Calculated properties

| Compound | Space group | System | Method | Remark | Result |
|---|---|---|---|---|---|
| NbWTe4 | Cm, No. 8 | free-standing 2D crystal, 1 monolayer | LDA | - | density of states within about 0.2 eV of the Fermi level 0.683 states/eV per atom |
| BiSbNb2Cl16 | C2, No. 5 | - | r2SCAN+rVV10 | doubtful: it includes the strain energy of another functional's geometry | energy of mixing from BiNbCl8 and SbNbCl8 in the P2 structure 0.043 meV/atom |
| simple cubic Ge | - | (111)-oriented surface, thickness t = 7.7 Å | WC | - | density of states within about 0.2 eV of the Fermi level 0.501 states/eV per atom |
| BaCaTiRuO6 | Pmmm, No. 47 | - | r²SCAN | - | bulk modulus 191 GPa |